When B1 LiF(100) on a tetragonal MgSiAs₂(001) substrate is calculated with r2SCAN+rVV10 with HSE06 band edges, the valence offset (film less substrate) is -5.16 eV and the conduction offset (film less substrate) is 4.93 eV.

When trigonal La₂O₂Se(0001) on a trigonal La₂O₂S(0001) substrate, coincidence cell 3 is calculated with r2SCAN+rVV10 with HSE06 band edges, the valence offset (film less substrate) is 0.793 eV and the conduction offset (film less substrate) is -0.0282 eV.

We ran r2SCAN+rVV10 with HSE06 band edges on Fm-3m CdF2(111) on C2/c PrNbO4(110), fit 2 (remark: 4f levels left out) and found that its valence offset (film less substrate) is -2.74 eV and its conduction offset (film less substrate) is -2.75 eV.

When cubic LiCl(100) on a rhombohedral KPrO₂(101̄4) substrate, coincidence cell 2 is calculated with r2SCAN+rVV10 with HSE06 band edges (remark: 4f levels left out), the valence offset (film less substrate) is -2.01 eV and the conduction offset (film less substrate) is 0.857 eV.

We ran r2SCAN+rVV10 with HSE06 band edges on trigonal CaO₂H₂(0001) on a cubic Mg₃NF₃(100) substrate and found that its valence offset (film less substrate) is -2.24 eV and its conduction offset (film less substrate) is -1.58 eV.

When cubic CaF₂(111) on a trigonal Mg₃Sb₂(0001) substrate is calculated with r2SCAN+rVV10 with HSE06 band edges, the valence offset (film less substrate) is -6.93 eV and the conduction offset (film less substrate) is 2.05 eV.

We ran r2SCAN+rVV10 with HSE06 band edges on rhombohedral InF₃(101̄4) on a cubic MgSe₂(110) substrate and found that its valence offset (film less substrate) is -4.69 eV and its conduction offset (film less substrate) is -0.920 eV.

We ran r2SCAN+rVV10 with HSE06 band edges on orthorhombic GeSe(001) on a cubic HfPdSn(110) substrate and found that its valence offset (film less substrate) is -0.153 eV and its conduction offset (film less substrate) is 0.598 eV.

In the lab, the interface of GaAs with SrTiO3 shows a valence band offset of 2.5 eV (GaAs's edge is the higher, film, (001) face, 298 K, epitaxial SrTiO3 on p-GaAs(001) with Ti prelayer, XPS) and a conduction band offset of 0.6 eV (in size, film, MBE oxide, XPS). When cubic GaAs(110) on a cubic SrTiO₃(100) substrate, coincidence cell 3 is calculated with r2SCAN+rVV10 with HSE06 band edges, the valence offset (film less substrate) is 2.32 eV and the conduction offset (film less substrate) is 0.294 eV.

We ran r2SCAN+rVV10 with HSE06 band edges on tetragonal AuI(001) on a 2H delafossite AgAlO₂(101̄0) substrate and found that its valence offset (film less substrate) is 1.21 eV and its conduction offset (film less substrate) is 0.435 eV.

We ran r2SCAN+rVV10 with HSE06 band edges on Pm-3m SrTiO3(110) on I-42d CuGaSe2(110) and found that its valence offset (film less substrate) is -2.71 eV and its conduction offset (film less substrate) is -0.735 eV.

When cubic RbCl(100) on an orthorhombic perovskite BaTiO₃(100) substrate is calculated with r2SCAN+rVV10 with HSE06 band edges, the valence offset (film less substrate) is -0.220 eV and the conduction offset (film less substrate) is 2.56 eV.

When rhombohedral MgTiO₃(011̄2) on a corundum-type Cr₂O₃(011̄2) substrate, coincidence cell 2 is calculated with r2SCAN+rVV10 with HSE06 band edges, the valence offset (film less substrate) is -1.12 eV and the conduction offset (film less substrate) is -0.401 eV.

We ran r2SCAN+rVV10 with HSE06 band edges on Pnma YF3(101) on C2/c BiO2(111) and found that its valence offset (film less substrate) is -2.71 eV and its conduction offset (film less substrate) is 5.29 eV.

When cubic NaCl(110) on a monoclinic Ga₂Se₃(010) substrate is calculated with r2SCAN+rVV10 with HSE06 band edges, the valence offset (film less substrate) is -2.69 eV and the conduction offset (film less substrate) is 1.94 eV.

We ran r2SCAN+rVV10 with HSE06 band edges on cubic GaAs(110) on a tetragonal BaTiO₃(100) substrate, coincidence cell 4 and found that its valence offset (film less substrate) is 2.38 eV and its conduction offset (film less substrate) is 0.400 eV.

When cubic SrTiO₃(110) on a rhombohedral SrCN₂(011̄2) substrate, coincidence cell 2 is calculated with r2SCAN+rVV10 with HSE06 band edges, the valence offset (film less substrate) is -0.855 eV and the conduction offset (film less substrate) is -1.93 eV.

We ran r2SCAN+rVV10 with HSE06 band edges on P63/mmc GaSe(0001) on Cm ScAl3N4(010) [wurtzite (11-20)] and found that its valence offset (film less substrate) is 0.593 eV and its conduction offset (film less substrate) is -2.65 eV.

We ran r2SCAN+rVV10 with HSE06 band edges on orthorhombic MgSiN₂(010) on a pyroxene-type BiGaO₃(010) substrate, coincidence cell 2 and found that its valence offset (film less substrate) is 0.835 eV and its conduction offset (film less substrate) is 3.48 eV.

When cubic Li₂S(111) on a monazite-type LaVO₄(010) substrate is calculated with r2SCAN+rVV10 with HSE06 band edges, the valence offset (film less substrate) is 2.85 eV and the conduction offset (film less substrate) is 2.06 eV.

We ran r2SCAN+rVV10 with HSE06 band edges on tetragonal Ba₄As₂O(101) on a B1 MgO(100) substrate and found that its valence offset (film less substrate) is 3.11 eV and its conduction offset (film less substrate) is -2.45 eV.

We ran r2SCAN+rVV10 with HSE06 band edges on cubic NaBr(100) on a tetragonal FeGa₃(001) substrate and found that its valence offset (film less substrate) is -2.89 eV and its conduction offset (film less substrate) is 1.52 eV.

When Fm-3m CaO(100) on P-3m1 BaMg2Bi2(0001), fit 2 is calculated with r2SCAN+rVV10 with HSE06 band edges, the valence offset (film less substrate) is -3.11 eV and the conduction offset (film less substrate) is 1.63 eV.

We ran r2SCAN+rVV10 with HSE06 band edges on P63/mmc BN(0001) on P-6m2 GaSe(0001), fit 2 and found that its valence offset (film less substrate) is -1.16 eV and its conduction offset (film less substrate) is 2.58 eV.